Simulation summary

According to r²SCAN, trigonal SrHf(AsO4)2 [P-3] has a hole mass (in the ab plane) of 3.6 m_e and a hole mass (along c) of 6.6 m_e.
According to r²SCAN, tetragonal TaNiPd2 [I4/mmm] has a states at Fermi level with spin-orbit coupling of 0.38 per eV per atom.